First-principles data

According to r²SCAN+D3(BJ), rhombohedral zirconium tin sulfide (ZrSn3S8) [R-3m, #166] (remark: without LO-TO splitting) has a top zone-centre optical mode of 343 cm⁻¹.

At the TM level, rhombohedral Mo-Pd compound MoPd4 [R-3m, #166] (+0.75% (0001) biaxial strain) shows a density of states within about 0.2 eV of the Fermi energy of 1.317 states/eV per atom, a strain energy of 2.128 meV atom⁻¹ and an average in-plane stress (tensile positive) of 3.145 GPa.